Computed values

crystal	space group	system	theory	lattice thermal conductivity along the a axis within a single 100 nm grain [W/mK]	lattice contribution to the thermal conductivity along b within one grain of size 100 nm [W/mK]	single-grain lattice thermal conductivity κl (c axis, 100 nm grain) [W/mK]
Ba₂MnO₄	I4/mmm	for T = 600 K	r2SCAN+U	3.2	3.2	1.2
CsYbS₂	P6₃/mmc	for T = 600 K	r2SCAN+rVV10	2.2	2.2	1.0
Sm₂SiO₄Se	Pbcm	for T = 300 K	r2SCAN	1.8	2.7	1.8
Ba₂Hf₃S₈	C2/m	for T = 600 K	r2SCAN+rVV10	0.97	1.1	1.3
CrPSeS₃	C2/m	for T = 600 K	r2SCAN+rVV10	4.2	3.2	0.53
Ba₂Y₃Si₂O₈F₅	Pba2	for T = 600 K	r2SCAN	1.1	1.1	0.87
NiMnSe2	P-3m1	at 600 K	r2SCAN	1.6	1.6	1.7
FeIn₂TeSe₃	P1	for T = 300 K	r2SCAN+rVV10	1.8	1.9	2.2
BaTa₂O₆	Pbam	for T = 600 K	r2SCAN	1.5	1.3	4.7
RuAsTe	P2₁/c	for T = 300 K	r2SCAN	9.6	11	11
NiAu₂F₈	P2₁/c	for T = 300 K	r2SCAN+U	2.1	0.78	1.6
Ga₄SiO₈	C2/m	for T = 300 K	r2SCAN	4.6	12	5.5